Simulation summary

* amorphous SiO2 with 4.1 OH per 100 Å² of surface, reaction O-H* + MoO2Cl2 → O-MoO2Cl* + HCl at a full inhibitor layer of (3-aminopropyl)triethoxysilane (bound by APTES + H* → SiC7H18NO2* + C2H6O; 1.4 per nm²), less one molecule per cell,, 1.45 nm² supercell: ωB97M-V//r2SCAN+rVV10 (remark: not checked against measurements; one patch of a glass that a learned potential made; the slab has a lower form) ΔE‡ relative to the separated reactants 0.00 eV, activation energy from the adsorbed state 1.28 eV, E(adsorbed products) − E(separated reactants) -0.65 eV, overall reaction energy, separated reactants to separated products -0.36 eV